compound & method & remark & result \\
\hline
Pm-3m TiIr3(100) on Pnma SrZrO3(101) & r²SCAN+rVV10 with HSE06 band edges & this method failed a lab check: a barrier's change between two metals on one substrate & Φ_Bn 1.69 eV; Φ_Bp 3.61 eV \\
NbAu2(10-10)/magnesium diboride (0001) interface & r²SCAN+rVV10 & - & W_sep 5.82 J/m^2; shortest distance across the interface 2.33 Å; work function difference (NbAu2 minus MgB2) -1.08 eV \\
film of tungsten disilicide on silicon(110), with segregated La & r2SCAN & - & interfacial energy per unit area (γ_int) 1.26 J/m^2 \\
ScPt3(110)/strontium pyroniobate (010) stack & r²SCAN+rVV10 with HSE06 band edges & this method failed a lab check: a barrier's change between two metals on one substrate & Φ_Bn 0.22 eV; Φ_Bp 3.84 eV \\
P-4m2 InGaSb2(100) [zincblende (110)] on P63/mmc SrCuAs(10-10) & r²SCAN+rVV10 with HSE06 band edges & - & barrier height for holes going from InGaSb2 to SrCuAs -0.03 eV; barrier height for electrons going from SrCuAs to InGaSb2 -0.44 eV \\
Fm-3m Ir(100) on Pnma Sb2Se3(100) & r²SCAN+rVV10 & this method failed a lab check: work of separation & W_sep 2.69 J/m^2 \\
Te2SO7(010)/barium ditelluride (100) interface & r²SCAN+rVV10 & - & W_sep 0.33 J/m^2; shortest distance across the interface 2.68 Å; interface dipole potential 2.37 eV \\
AlZn/amorphous zirconia interface & r2SCAN & a learned potential made the glass & electrode work function (WF) after interface cleavage 4.158 eV; ideal work of separation with unrelaxed surfaces 1.755 J/m^2 \\
nickel monoaluminide (110) coating on Ta-terminated Ta2AlC(0001) & r²SCAN+rVV10 & - & W_sep 4.48 J/m^2; work of adhesion (capped at twice the metal surface energy) 4.00 J/m^2; contact angle 0 degrees; film–substrate separation 2.19 Å \\
2D heterostructure PtSeTe/platinum diselenide & r²SCAN+rVV10 & - & E_bind 15.11 meV Å⁻²; interfacial distance 3.58 Å; interface dipole energy -0.198 eV \\
amorphous Dy2Zn2O5 on gallium nitride & r2SCAN & a learned potential made the glass & gate insulator density ρ_ins 7.288 g/cm^3; electronic contribution to the insulator's dielectric constant 3.955 \\
zinc tin phosphide (110)/cubic zinc sulfide (110) & r²SCAN+rVV10 with HSE06 band edges & not checked against measurements & barrier height for holes going from ZnSnP2 to ZnS 1.21 eV; barrier height for electrons going from ZnS to ZnSnP2 -0.47 eV \\